First-principles data

## bare (0001)-oriented ruthenium surface, N atom (bonded to 3 C and Al) of intact adsorbed AlH3(NMe3), at a coverage of 0.99/nm²
r²SCAN ΔSCF on r²SCAN+rVV10 geometries results
remark: not checked against measurements; the hole is probably overscreened in this small cell
core-level N 1s binding-energy shift (relative to N bonded to 3 C and Al in gaseous AlH3(NMe3), after adding the adsorbate-free surface's work function): 0.70 eV
final-state (screening) part of the N 1s shift (relative to N bonded to 3 C and Al in gaseous AlH3(NMe3), after adding the adsorbate-free surface's work function): -1.62 eV